First-principles data

With PET-OMat-S (machine-learned potential), we obtain for SrIr2Si2 (I4/mmm) (remark: without LO-TO splitting) a highest-frequency Γ mode without LO–TO splitting of 387 cm⁻¹.